First-principles data

Q: What does HSE06 give for C_O-C_O in ferroelectric orthorhombic HfO₂ (charge +1, spin 1/2, on the O site with 4 Hf at a mean 2.18 Å and the O site with 4 Hf at a mean 2.18 Å, about C1 symmetry, nucleus: Hf with 6 O at 2.02 to 2.26 Å and 1 C at 2.43 Å, 2.43 Å from the atom with the most spin) (remark: hardly checked against measurements for such a metal; the electron may be partly the host's own; the orbital term is left out, and may be large; the isotropic part lacks core polarization)?
A: The isotropic component of the ¹⁷⁷Hf hyperfine tensor is -12.2 MHz and the dipolar ¹⁷⁷Hf hyperfine coupling constant T (A∥ = a_iso + 2T) is -0.51 MHz.

Q: What does r2SCAN give for an O atom (neighbours Ga at 1.80 Å (which has 4 O), Zn at 1.98 Å (4 O), In at 2.09 Å (5 O); 2.94 Å from the defect) at interstitial H (charge -1; as H on metal; nearest metals In at 2.0 Å, In at 2.0 Å, Ga at 2.6 Å, Zn at 3.2 Å and In at 3.3 Å) in a-InGaZnO (In:Ga:Zn = 2:3:1) (remark: such values missed their lab check; a learned potential made the glass; usually not the lowest form at this charge)?
A: The oxygen-17 quadrupolar coupling C_Q is -5.11 MHz and the quadrupole asymmetry parameter η is 0.73.

Task: estimate the PBEsol result for the band of the rock of CH3 bonded to N (mixed with the antisymmetric deformation of CH3 bonded to N; the highest in wavenumber of 3 such; one mode per cell) at the reacting site before the step O-H* + O-SiMe2(NMe2)* → (O)2SiMe2* + HNMe2 (earlier: SiMe2(NMe2)2 binds at O-H and loses NMe2 as HNMe2) on surface-hydroxylated α-Al₂O₃(0001) with bridge-bonded OH at an areal density of 15.3 nm⁻² (1.4 nm² surface cell) (remark: not checked against measurements).
Answer: out-of-plane IR intensity per cell 5.1 km/mol

Q: What does PBEsol give for randomly placed Si vacancies in Co2Si (Pnma) (12.0 per 100 lattice sites, or 36% of the Si sites, begun with parallel moments) (remark: any ferromagnetism of this host is weak, and may not be real; the lattice partly rebuilt itself on relaxing; a cell changed shape, which a film might not allow; not fully relaxed)?
A: The mean absolute local magnetic moment is 0.74 μ_B and the largest local magnetic moment magnitude is 1.76 μ_B.

Task: estimate the PBEsol on r2SCAN geometries result for vanadium replacing Ti in Si₃Ti₅ (P6₃/mcm, hexagonal) (energetically preferred site among the inequivalent ones) (remark: not checked against measurements).
Answer: V impurity formation energy, referenced to bulk V and bulk Ti 0.08 eV

Task: estimate the rev-vdW-DF2 result for CHC(O)CCHCHC adsorbed on Pt(111).
Answer: net QTAIM charge on the adsorbate -0.33 e, ΔΦ upon adsorption (1 adsorbate per 1.29 nm²) -0.12 eV and highest harmonic vibrational frequency of the adsorbate 3049 cm⁻¹

Q: What does HSE06 give for Be on Si's site next to Sc on Si's site in 4H-SiC (P63mc) (in its lowest form at each charge) (remark: not checked against measurements)?
A: The transition level ε(-/0) measured from the VBM is 0.45 eV, the pressure coefficient of ε(0/-1) − E_V is -20 meV/GPa and the pressure coefficient of the depth of the (0/-1) charge transition level below the conduction band edge is 22 meV/GPa.

Task: estimate the PBEsol (partly with r2SCAN force constants) + T-matrix and Boltzmann transport result for Co on Ga's site in zinc-blende GaSb (F-43m) (charge -1, 3 unpaired electrons, no free-carrier scattering, 1e20 defects/cm³, 300 K, relaxation-time approximation) (remark: the same calculation in r2SCAN missed its lab check on dopants that give free carriers; the defect's scattering is probably a little low; leaves out scattering by the defect's spin or reorientation; the host's gap nearly or wholly closes in this functional).
Answer: cut-off frequency below which phonon modes account for 50% of the lattice heat conduction 1.1 THz and MFP below which phonons contribute 50% of the lattice thermal conductivity 450 nm